Computed values

Crystal, Space group, Method, Volume [Å³ per atom]
LaZnSi, P-6m2, PET-OMat-S (machine-learned potential), 23
Hg3Se2Te, P3m1, DFT-r2SCAN, 31